First-principles data

crystal  symmetry  functional  result
tetragonal La2PdPt4Sb3  P-4m2, tetragonal  r2SCAN  colour CIELAB (L*) 75; colour CIELAB (a*) -3; colour CIELAB (b*) 7; colour CIELAB (C*) 8
monoclinic K3BiCl6  P2_1/c, monoclinic  r2SCAN+rVV10  band centre from the valence band top (filled shells, Cl 3p) -1.38 eV